When the (100) surface of Cd5OS4 (space group I-4m2) (4.1 Å film) is calculated with PBEsol (remark: doubtful: the cells may differ in a second way, such as a distortion that only some of them made, so their differences needn't come from the stated change), the surface energy is 0.39 J/m2.

When the Al3 Pd1 Sr1(100) surface (space group No. 107) (film 6.5 angstroms in thickness) is calculated with r2SCAN, the mean distance to the nearest neighbour is 2.659 Å, the distance between the film's outermost nuclei is 4.592 Å and the shortest distance between two atoms is 2.427 Å.

We ran LDA on the H6 K2 Ni1 Pd1(11-20) surface (space group No. 164) (film 11.2 angstroms in thickness) (remark: doubtful: it includes the strain energy of another functional's geometry) and found that its surface energy is 0.36 J/m2.

We ran optB88-vdW on the In6 Ir4 Sr1(001) surface (space group No. 121) (film 5.0 angstroms in thickness) and found that its density of states within about 0.2 eV of the Fermi level is 0.949 states/eV per atom.